First-principles data

ZrNbTe4 in C2/m
functional: DFT (LDA)
remark: doubtful: it includes the strain energy of another functional's geometry
formation energy from the elements: -0.6 eV/atom

PbCaSr2S4 in P2/m
functional: hybrid DFT (HSE06)
formation energy from the elements: -1.9 eV/atom

RuV2 in P-3m1
functional: DFT-PBEsol
formation energy from the elements: -0.2 eV/atom

Mo2C in Pbcn
functional: hybrid DFT (HSE06)
remark: doubtful: it includes the strain energy of another functional's geometry
formation energy from the elements: -0.1 eV/atom
experiment: formation enthalpy -52.3 kJ/mol (orthorhombic, 298 K)

RbLiGeF6 in P312
functional: DFT-PBEsol
formation energy from the elements: -2.8 eV/atom

Al8N4P2SbAs in Pm
functional: MACE-MPA-0 (machine-learned potential)
formation energy from the elements: -0.6 eV/atom

Pd2Ir3CoY8 in Pm
functional: DFT-PBEsol
formation energy from the elements: -0.7 eV/atom

Al2Tl4MgCa2 in C2/m
functional: MACE-MPA-0 (machine-learned potential)
formation energy from the elements: -0.1 eV/atom

Zn3PtBa in Cmc21
functional: r2SCAN+SOC
remark: doubtful: it includes the strain energy of another functional's geometry
formation energy from the elements: -0.4 eV/atom

CdSiO3 in R-3
functional: AM05
formation energy from the elements: -2.1 eV/atom
experiment: CdSiO3 (monoclinic, P21/c): formation enthalpy -1189 kJ/mol (298 K)

PdRhFe in P4/nmm
functional: PET-OMat-S (machine-learned potential)
formation energy from the elements: -0.1 eV/atom

Nb2TaHfS8 in C2/m, 2D sheet, 1 monolayer
functional: PET-OMat-S (machine-learned potential)
remark: doubtful: it includes the strain energy of another functional's geometry
formation energy from the elements: -1.1 eV/atom

AlNi4Hf2Mg in P-3m1
functional: r2SCAN+rVV10
formation energy from the elements: -0.4 eV/atom

Cu3CaSiGe3O12 in R-3
functional: GAM
formation energy from the elements: -1.3 eV/atom

KAgHfS3 in Cmcm
functional: PET-OMat-S (machine-learned potential)
formation energy from the elements: -1.1 eV/atom

ordered MgAl0.5Ga1.5Te4 in C2
functional: DFT (r2SCAN)
formation energy from the elements: -0.6 eV/atom

Au3Mg5 in I4/mcm
functional: hybrid DFT (HSE06)
remark: doubtful: it includes the strain energy of another functional's geometry
formation energy from the elements: -0.5 eV/atom

Zn5Hg2Te7 in Cm
functional: DFT (LDA)
remark: doubtful: it includes the strain energy of another functional's geometry
formation energy from the elements: -0.3 eV/atom

ordered GeMgS1.5Te0.5 in Cm
functional: DFT (r2SCAN)
formation energy from the elements: -0.8 eV/atom

Ru2YbSi2 in I4/mmm
functional: DFT-PBEsol
formation energy from the elements: -0.8 eV/atom

Sb4TeSe3Br4 in P3m1
functional: SCAN+rVV10
formation energy from the elements: -0.5 eV/atom

Y3Ge2 in P4/mbm
functional: SevenNet-l3i5 (machine-learned potential)
formation energy from the elements: -0.8 eV/atom

RuSrO3 in Imma
functional: OFR2
formation energy from the elements: -1.9 eV/atom

ordered MgSe0.1S0.1Te0.8 in C222
functional: DFT (r2SCAN)
formation energy from the elements: -1.1 eV/atom

YPSe4 in P-1, 2D sheet, 1 monolayer
functional: rVV10
formation energy from the elements: -0.7 eV/atom

Cu5Ag in P4/mmm
functional: MACE-MPA-0 (machine-learned potential)
formation energy from the elements: 0.1 eV/atom

LiNa2PSe4 in I-4
functional: DFT (r2SCAN)
formation energy from the elements: -0.9 eV/atom

Ga2Y4O in I4/mmm
functional: r2SCAN+D3(BJ)
formation energy from the elements: -1.4 eV/atom

ZnCd3Ge2Pb2As8 in C2
functional: AM05
remark: doubtful: it includes the strain energy of another functional's geometry
formation energy from the elements: 0.0 eV/atom

K2FrH3 in P-3m1
functional: hybrid DFT (HSE06)
formation energy from the elements: -0.2 eV/atom

HfS2Cl2 in C2/m
functional: vdW-DF3-opt2
remark: doubtful: it includes the strain energy of another functional's geometry
formation energy from the elements: -1.6 eV/atom

Hf2Zn2Ga in P4/mbm
functional: SevenNet-l3i5 (machine-learned potential)
formation energy from the elements: -0.3 eV/atom